crystal  symmetry  functional  energy of formation [eV/atom]  measured
Cu3ZnAl2  P-3m1  r2SCAN  -0.18  -
LiBaMgGaSiN4  No. 82  r2SCAN  -1.00  -
Rb2MgCl4  No. 139  HSE06  -2.08  -
Ba3TeO6  No. 14  r2SCAN  -2.50  -
NdTaO4  No. 23  r2SCAN  -3.41  -
HfZr3O8  No. 2  r2SCAN  -3.77  -
Rb3YF6  No. 206  r2SCAN+rVV10  -3.56  -
KInB2N2  No. 164  r2SCAN  -0.98  -
Pd3Bi2Te2  No. 156  vdW-DF-cx  -0.32  -
BeAl2C2  No. 82  r2SCAN  0.00  -
CdAl2SiP4  Cmc21  r2SCAN  -0.48  -
Ti3Sn2C2  No. 166  r2SCAN  -0.62  -
NaBiNiWO6  No. 4  HSE06  -1.75  -
Hf3TaNi4InSn3  No. 111  r2SCAN  -0.53  -
Li2O2  No. 189  r2SCAN  -1.51  Li2O2 (hexagonal, P63/mmc): formation enthalpy = -632.62 kJ/mol (298 K)
Fe2GeO5  Pnma  PBEsol  -1.37  -
InTaN2  No. 61  r2SCAN  -0.63  -
NbGaAl  No. 44  r2SCAN  -0.17  -
Rh12Pt2As7  No. 148  r2SCAN  -0.50  -
Ag4F3  No. 164  r2SCAN+rVV10  -1.04  -
Sr7Ru12O36(O2)2  P-1  r2SCAN  -1.62  -
WTeO6  No. 201  r2SCAN+U+rVV10  -1.59  -
BaGa4O7  No. 149  r2SCAN  -2.31  -
Ba2WP3  No. 12  r2SCAN  -0.93  -